First-principles data

| Compound | System | Theory | Remark | Result |
|---|---|---|---|---|
| substrate-free (100) slab of 6 cation planes cut from body-centered tetragonal GaN (space group P42/mnm) | indexed on a 5.5 × 5.5 × 3.2 Å cell, 2×1 cell, with 4 H2O taken up on each face per 35 Å² cell | r2SCAN+rVV10 | not checked against measurements | mean cation Bader charge QB in cation layer 1 from the surface, averaged over the upper and lower faces 1.79 e; mean cation Bader charge QB in cation layer 2 from the surface, averaged over the upper and lower faces 1.64 e; mean cation Bader charge QB in cation layer 3 from the surface, averaged over the upper and lower faces 1.63 e |
| unsupported 5-cation-layer Hf₀.₅Zr₀.₅O₂ (111) slab cleaved from the centrosymmetric orthorhombic Pbcn phase | indexed on a 4.9 × 5.7 × 5.2 Å cell, Hf and Zr in alternate planes, at -1.5% biaxial strain, bare | r2SCAN+rVV10 | not checked against measurements; it may have no barrier to the lower form; only metastable | average Bader charge per cation in cation layer 1 from the P+ surface 2.63 e; average Bader charge per cation in cation layer 2 from the P+ surface 2.67 e; average Bader charge per cation in cation layer 3 from the P+ surface 2.67 e; average Bader charge per cation in cation layer 4 from the P+ surface 2.67 e; average Bader charge per cation in cation layer 5 from the P+ surface 2.61 e |